First-principles data

VRh [Cmmm] (+4.5% biaxial strain in the (100) plane) was studied in r²SCAN, where its unit cell dimension a equals 5.522 Å, its lattice parameter b equals 6.993 Å, its cell length c equals 2.913 Å, its crystal density equals 9.083 g/cm3, its mean nearest-neighbor separation equals 2.491 Å and its shortest V–neighbor distance in the first coordination shell equals 2.323 Å.
Within HSE, wurtzite BeTe ((0001)-plane biaxial strain: +2.4%) is found to have a calculated electronic band gap of 2.92 eV. Measurements on unstrained BeTe (zinc blende, F-43m) find a band gap of 2.8 eV (300 K, indirect, optical reflection).
InAl3N2As2 [P3m1] (+0.5% biaxial strain in the (11-20) plane) was studied in AM05, where its N(E) within ~0.2 eV of EF equals 0.086 states/eV per atom.
Ga2Al2AsSb3 [#156] ((11-20)-plane biaxial strain: -2%) was studied in GGA-PBEsol, where its lowest optical-branch frequency at the BZ center (negative for an imaginary mode) equals 34.96 cm-1.
Within GGA-PBEsol, BaCaAs2 [#187] is found to have a lowest optical-branch frequency at the BZ center (negative for an imaginary mode) of 96.74 cm-1.
Ca3SiO [Imma] (-2% biaxial strain in the (001) plane) was studied in GGA-PBEsol, where its E(ε) − E(0) equals 7.621 meV/atom and its average in-plane stress (σxx + σyy)/2 (tensile > 0) equals -3.105 GPa.
galena (PbS) [Fm-3m] (+1.5% uniaxial strain along [110]) was studied in r²SCAN, where its calculated electronic band gap equals 0.54 eV. When unstrained PbS (Fm-3m) is measured, the band gap is 0.42 eV (300 K).
AuCoP [#129] was studied in PET-OMat-S (machine-learned potential), where its mean atomic volume equals 14.2 Å^3/atom.
CsAgHfF6 [P312] was studied in HSE12, where its calculated direct band gap equals 6.059 eV.
Within PET-OMat-S (machine-learned potential), ZrTi2Pt3Si3 [#156] ((0001)-plane biaxial strain: +2%) is found to have a mean atomic volume of 18.2 Å^3/atom.
Within r²SCAN+SOC, Mo2Cu3Ag3 [#38] is found to have a N(E) within ~0.2 eV of EF of 0.826 states/eV per atom.
Within GLLB-SC, BiSeBr [#11] (+2.25% shear, axes [010] and [100]) is found to have a calculated electronic band gap of 2.44 eV. When unstrained BiSeBr (Pnma) is measured, the optical gap is 1.5 eV (light polarised E parallel to c).
Within GGA-PBEsol, HfNi4Cu [#216] (at the lattice parameters of TaNi4Cu) is found to have an electron-phonon mass enhancement parameter λ of 0.168 and an electronic mean free path at T = 300 K of 8.959 nm.
Within GGA-PBEsol, chalcopyrite GaAlAs2 is found to have a mean atomic volume of 22.8 Å^3/atom.
Within r²SCAN, In2Al3P5 [#119] (pressure: 3 GPa) (remark: without LO-TO splitting) is found to have a highest phonon wavenumber at q = 0 (without LO–TO splitting) of 468 cm-1.
CaHfTiPt2 [#119] was studied in GGA-PBEsol, where its lowest optical-branch frequency at the BZ center (negative for an imaginary mode) equals 98.38 cm-1, its basal-plane resistivity due to electron-phonon scattering at 300 K equals 25.41 μΩ-cm, its c-axis resistivity due to electron-phonon scattering at 300 K equals 23.18 μΩ-cm, its electron-phonon mass enhancement parameter λ equals 0.202 and its electronic mean free path at T = 300 K equals 11.04 nm.
Within LDA, ZrCo2As2 [I4/mmm] is found to have a magnetization M of 0.24 μB per atom.
TaNbC2 [#160] was studied in PBEsol+DMFT, where its maximum long-time d-shell magnetic moment in the paramagnetic phase equals 0.060 Bohr magnetons, its largest unscreened (instantaneous) d-shell local moment equals 1.659 Bohr magnetons and its QP mass enhancement equals 1.035.
Within GGA-PBEsol, MgLaAl2 [#123] is found to have a lowest optical-branch frequency at the BZ center (negative for an imaginary mode) of 108.7 cm-1.
Ba2Zn2OSe2F2 [#139] was studied in r²SCAN, where its low-frequency dielectric constant equals 23.7.
Within r²SCAN+rVV10, PbSO [#18] (remark: without LO-TO splitting) is found to have a highest phonon wavenumber at q = 0 (without LO–TO splitting) of 520 cm-1.
MgCdZn3O5 [#160] was studied in GGA-PBEsol, where its harmonic mean of the directional hole effective masses equals 0.518 m_0, its G_VRH equals 32.30 GPa, its isotropic Young's modulus in the Voigt–Reuss–Hill (VRH) scheme equals 89.40 GPa, its C11 equals 182.5 GPa and its C12 equals 99.30 GPa.
Within r²SCAN, MgZrIrCo [#216] is found to have a unit cell dimension a of 6.279 Å, a crystal density of 9.840 g/cm3, a mean nearest-neighbor separation of 2.719 Å, a shortest Zr–neighbor distance in the first coordination shell of 2.719 Å and a d_max from Zr to its first coordination shell of 2.719 Å.
Ti2CrFe [#225] was studied in GGA-PBEsol, where its magnetization M equals 0.36 μB per atom.
Al5P2As3 [#8] (pressure: 6 GPa) was studied in r²SCAN (remark: without LO-TO splitting), where its highest phonon wavenumber at q = 0 (without LO–TO splitting) equals 466 cm-1.
Within SCAN, MnP-type WP ((001)-plane biaxial strain: +4.5%) is found to have a N(E) within ~0.2 eV of EF of 0.473 states/eV per atom.
Ce3SnO8 [#221] was studied in r²SCAN+rVV10, where its mean atomic volume equals 12.8 Å^3/atom.
Within PET-OMat-S (machine-learned potential), ZrRu2In [Fm-3m] is found to have a lowest optical-branch frequency at the BZ center (negative for an imaginary mode) of 149.6 cm-1.
BaLu2Ag3 [P4/mmm] was studied in GGA-PBEsol, where its mean atomic volume equals 24.3 Å^3/atom.
Within GGA-PBEsol, CaPd2Ga3 [#191] is found to have a N(E) within ~0.2 eV of EF of 0.482 states/eV per atom, a G_VRH of 47.10 GPa, an isotropic Young's modulus in the Voigt–Reuss–Hill (VRH) scheme of 122.7 GPa, a C11 of 149.7 GPa, a C12 of 63.36 GPa and a C13 of 76.14 GPa.
Ti3MoGa2 [#10] was studied in HSE, where its calculated electronic band gap equals 0.00 eV.
Within DD-PBE0, CdZn2Te3 [#9] is found to have a calculated electronic band gap of 1.78 eV.